Crystal, Space group, System, Method, Remark, Result
gaseous (diethylamino)silane (SiH3(NEt2)), -, "C atom (bonded to 3 H and C; one of 2 alike), isolated molecular species", r²SCAN on r²SCAN+rVV10 geometries, -, "initial-state Bader charge of C (no core hole) 0.07 e; final-state partial charge on C from Bader analysis, including the charge of the core hole -1.09 e"
reaction N2H4* → NH2NH* + H* on Ru(0001) precovered with 0.6 cymene per nm², -, "1.59 nm² cell, cymene: p-cymene", optB88-vdW//rev-vdW-DF2, the same calculation in rev-vdW-DF2 missed its lab check on clean surfaces' barriers; any barrier to entering the layer is left out, transition-state energy referenced to the vapour-phase reactant -0.56 eV
4H-SiC, P63mc, "interstitial Fe, 4H polytype, charge -2", HSE06, "from a small supercell, whose images affect the defect strongly", interatomic separation r(Fe-C) for the 4 C atoms closest to Fe 2.01 angstrom; Fe–C bond-stretching force constant (4 nearest C neighbours) 11.8 eV/Å²; interatomic separation r(Fe-Si) for the 6 Si atoms closest to Fe 2.19 angstrom; Fe–Si bond-stretching force constant (6 nearest Si neighbours) 5.6 eV/Å²
gas-phase reaction SiH3(CH2tBu) → SiH2 + neopentane, -, -, CCSD(T)//PBE0-D3(BJ), the same calculation in ωB97M-V missed its lab check, ΔH‡_298K for a single step 284.0 kJ/mol